Calculations on gaseous TiCl2(NCO) (name: dichloro(isocyanato)titanium) with ωB97M-V//ωB97X-D3(BJ) (remark: not checked against measurements) yield an IE_ad of 8.88 eV. With ωB97M-V//ωB97X-D3(BJ), we obtain for gaseous CH3NHCHCH3 (remark: not checked against measurements) an IE_ad of 5.29 eV. With ωB97M-V//ωB97X-D3(BJ), we obtain for gaseous LaBr3 (name: lanthanum tribromide) (remark: not checked against measurements) an IE_ad of 9.47 eV, a vertical electron affinity of 1.43 eV, an electron affinity (adiabatic) of 1.57 eV and an anion vertical detachment energy of 1.65 eV. Calculations on gaseous Ru(NH2)3 (name: triamidoruthenium) with PBE0-D3(BJ)//ωB97X-D3(BJ) (remark: not checked against measurements; a ground state's spin is unsure) yield an IE_ad of 7.56 eV. Calculations on gaseous MoF4(OH) (name: tetrafluoro(hydroxo)molybdenum) with ωB97M-V//ωB97X-D3(BJ) (remark: not checked against measurements; a structure keeps a stray imaginary mode) yield an IE_ad of 9.66 eV. With B2GP-PLYP-D3(BJ)//ωB97X-D3(BJ), we obtain for gaseous RuMeCl2 (name: dichloro(methyl)ruthenium) (remark: not checked against measurements; a ground state's spin is unsure) an IE_ad of 9.01 eV. Calculations on gaseous GaMe2(CF3) (name: dimethyl(trifluoromethyl)gallium) with r2SCAN-D4//ωB97X-D3(BJ) (remark: not checked against measurements) yield an IE_ad of 8.76 eV, an electron affinity (adiabatic) of 0.70 eV and an anion vertical detachment energy of 1.61 eV. With ωB97M-V//ωB97X-D3(BJ), we obtain for gaseous GaHMeCl (name: chlorohydrido(methyl)gallium) (remark: not checked against measurements) an IE_ad of 9.79 eV, an electron affinity (adiabatic) of 0.53 eV and an anion vertical detachment energy of 1.54 eV. Calculations on gaseous CoCl2(C2H4) (name: dichloro(ethylene)cobalt) with PBE0-D3(BJ)//ωB97X-D3(BJ) (remark: not checked against measurements; a ground state's spin is unsure) yield an IE_ad of 9.21 eV. Calculations on gaseous Ta(NH2)2 (name: diamidotantalum) with B2GP-PLYP-D3(BJ)//ωB97X-D3(BJ) (remark: not checked against measurements; a ground state's spin is unsure) yield an IE_ad of 6.39 eV. With ωB97M-V//ωB97X-D3(BJ), we obtain for gaseous C6H6 (SMILES CC1=CC=C[C]1) (remark: not checked against measurements; a ground state's spin is unsure) an IE_ad of 8.13 eV. With ωB97M-V//ωB97X-D3(BJ), we obtain for gaseous Cu(OH)(Me-amd) (name: (N,N'-dimethylacetamidinato)(hydroxo)copper) (remark: not checked against measurements; a ground state's spin is unsure) an IE_ad of 7.50 eV. Calculations on gaseous PHBr2 (name: dibromophosphine) with PBE0-D3(BJ)//ωB97X-D3(BJ) (remark: not checked against measurements) yield an IE_ad of 9.22 eV, a vertical electron affinity of 0.18 eV, an electron affinity (adiabatic) of 1.70 eV and an anion vertical detachment energy of 3.75 eV. With ωB97M-V//ωB97X-D3(BJ), we obtain for gaseous Si(SiCl3)Cl2 (name: dichloro(trichlorosilyl)silicon) an IE_ad of 7.45 eV. Calculations on gaseous SiF2I2 (name: difluorodiiodosilane) with r2SCAN-D4//ωB97X-D3(BJ) yield an IE_ad of 9.63 eV. With CCSD(T)//ωB97X-D3(BJ), we obtain for gaseous CH2F (name: fluoromethyl radical) an IE_ad of 8.99 eV and an electron affinity (adiabatic) of 0.19 eV. Calculations on gaseous AlH(nPr) (name: hydrido(propyl)aluminium) with CCSD(T)//ωB97X-D3(BJ) yield an IE_ad of 6.26 eV. Calculations on gaseous MgI2 (name: magnesium diiodide) with PBE0-D3(BJ)//ωB97X-D3(BJ) (remark: not checked against measurements) yield an IE_ad of 9.44 eV, a vertical electron affinity of 0.63 eV, an electron affinity (adiabatic) of 1.39 eV and an anion vertical detachment energy of 2.05 eV. Calculations on gaseous GaClI2 (name: chlorodiiodogallium) with B2GP-PLYP-D3(BJ)//ωB97X-D3(BJ) (remark: not checked against measurements) yield an IE_ad of 9.53 eV and an electron affinity (adiabatic) of 2.01 eV. With r2SCAN-D4//ωB97X-D3(BJ), we obtain for gaseous FeF2(CO)2 (name: dicarbonyldifluoroiron) (remark: not checked against measurements; a ground state's spin is unsure) an IE_ad of 9.01 eV, an electron affinity (adiabatic) of 2.51 eV and an anion vertical detachment energy of 2.88 eV. Calculations on gaseous AlMeEt (name: ethyl(methyl)aluminium) with CCSD(T)//ωB97X-D3(BJ) yield an IE_ad of 6.12 eV. Calculations on gaseous CFCl2Br (name: bromodichlorofluoromethane) with PBE0-D3(BJ)//ωB97X-D3(BJ) (remark: not checked against measurements) yield an adiabatic ionisation potential (AIP) for forming the cation as weakly bound fragments of 10.42 eV, an electron affinity (adiabatic) of 1.34 eV and an anion vertical detachment energy of 2.92 eV. Calculations on gaseous SnCl3(NHtBu) (name: (tert-butylamido)trichlorotin) with r2SCAN-D4//ωB97X-D3(BJ) (remark: not checked against measurements; the ion is at best metastable) yield an IE_ad of 8.39 eV. Calculations on gaseous IrCl3 (name: iridium trichloride) with r2SCAN-D4//ωB97X-D3(BJ) (remark: not checked against measurements; a ground state's spin is unsure) yield an IE_ad of 9.19 eV, an electron affinity (adiabatic) of 3.10 eV and an anion vertical detachment energy of 3.28 eV.